LiMoNF₅ [P1̄] / DFT-r2SCAN / magnetic moment per atom: 0.00 μ_B/atom
Tl2CuFeCl6 [Fm-3m] / r2SCAN+U+rVV10 / magnetic moment per atom: 0.00 μ_B/atom